Calculations on the Σ19 (116)[1-10] symmetric tilt grain boundary in diamond-cubic Si with r²SCAN (remark: not checked against measurements; a lower structure may exist; may depend on the cell's size) yield a work of separation per unit area of 2.25 J/m2. Calculations on the exchange equilibrium [SiO2(OH)2]^2- + C6H8O7 <=> [Si(C6H5O7)(OH)3]^2- + H2O in aqueous medium (ligand, in any protonation state: citrate) with r2SCAN-D4/SMD//B3LYP-D4 with 12 explicit outer waters (remark: not checked against measurements, and ωB97M-V/SMD's mean absolute error on binding constants is 1.8 log units) yield a logarithmic equilibrium constant log K at 25 °C of 9.9. Calculations on Cl on As's site in zinc-blende GaAs (space group F-43m) (in its lowest form at each charge) with HSE (remark: a charge isn't stable at this strain) yield an ε(+2/0) − E_VBM at +2% (001) biaxial strain, lowest-energy orientation of 0.957 eV. With r²SCAN, we obtain for a native Nb interstitial (Nb_i) in Al3Nb (space group I4/mmm, No. 139) (D0_22 structure, lowest-energy non-dumbbell interstitial found, in an open site) an Ω_rel (supercell size: 108 sites) of 30.6 Å³. With B2GP-PLYP-D3(BJ)//ωB97X-D3(BJ), we obtain for the electron-induced loss of a singly charged fluorine cation from gas-phase InF2(NH2) leaving neutral InF(NH2) and 2 free electrons (remark: not checked against measurements) a thermodynamic threshold energy at 0 K of 21.94 eV. Calculations on the gas-phase reaction Al(N(CH3)2)2(Me-amd) → AlH(N(CH3)2)(Me-amd) + CH3NCH2 (Me-amd: N,N'-dimethylacetamidinate) with transition-state theory on ωB97M(2)//PBE0-D3(BJ) with Lindemann falloff (remark: the same calculation in ωB97M-V missed its lab check on main-group rates) yield a log10 of the pressure-dependent rate constant in s⁻¹ at 300 °C and 100 Pa of N2 of -7.0. With r2SCAN+rVV10, we obtain for the reaction Si-O + H2O → Si-OH + H-O of one molecule with one Si-O bond in La2Si2O7 (amorphous) (at a representative 1.6 Å Si–O bond, with the attacked Si coordinated by 4 O, and the leaving O by 1 Si and 2 La at 124° and 134° to that bond) (remark: barely checked against measurements; a learned potential made the glass; other bonds change too; probably about 0.2 eV too low, to judge by coupled cluster on molecules; the search is unsure in glasses with a metal; the highest of 3 saddles; includes the molecule's move from another atom, where it may react more easily; a higher saddle may lie on the way) an activation energy Ea from the lowest-energy pre-reaction state at the bond of 1.61 eV. With ωB97M-V//r2SCAN+rVV10, we obtain for the reaction O-H* + O-BCl2* → (O)2BCl* + HCl (later ligand exchange; following O-H* + BCl3 → O-BCl2* + HCl; the grafted B is bonded to one O and one OH of the surface) on amorphous InGaZnO4 with 6.9 OH per nm² (1.16 nm² cell) (remark: not checked against measurements; one patch of a glass that a learned potential made; the initial surface has a lower form) an overall reaction energy, products separated of 0.53 eV and a reaction energy to the adsorbed products, before desorption of 0.11 eV. With LC-ωPBE-D3(BJ)/SMD//B3LYP-D4, we obtain for silicon–hydrogen bond hydrolysis in Si(OH)F2-H by liquid water (extra explicit H2O: 3, medium: pure water, mechanism: associative) (remark: this method missed its lab check; the change with temperature is unreliable) a log10 of the Eyring rate constant per bond (s⁻¹) in pure water at 80 °C of 0.5 and a log10 of the Eyring rate constant per bond (s⁻¹) in pure water at 160 °C of 1.4. With r²SCAN, we obtain for an O vacancy (charge +1; the missing O was bonded to 4 Zn; nearest metals Zn at 1.8 Å, Zn at 1.8 Å, Zn at 1.9 Å, Zn at 2.1 Å and Ga at 3.4 Å) in amorphous phase of In-Ga-Zn-O with 5:1:6 cation stoichiometry (remark: not checked against measurements; a learned potential made the glass; it may ionize in a larger cell; this form is never the stable one in HSE06) an RMS field spread σB of the whole In, Ga and H EPR hyperfine pattern about its center of gravity of 21.9 mT, an rms EPR linewidth ΔB_rms (whole pattern, In, Ga and H hyperfine structure, top-contributing nucleus left out) of 18.0 mT and a participation ratio (PR) of the spin density as a fraction of a roughly 160-atom cell of 0.100. With B3LYP-D4/C-PCM, we obtain for Hf(OH)3-OAl(OH)2(H2O)(aq) (reactant state, dash marks the bond to be attacked) a distance between the central Hf and the leaving O of 1.938 angstrom. Calculations on an extra Na atom in porous organosilicate glass (SiCOH) with two methyl groups to three Si (mean over cells' lowest sites) with HSE06 on r2SCAN geometries (remark: not checked against measurements; the glass is a bond-switching model) yield a donor level (1+/0) above Ev of 5.88 eV.